First-principles data

At the r²SCAN level, NaAuS [No. 68] shows a bandgap (r2SCAN, SOC not included) of 2.51 eV.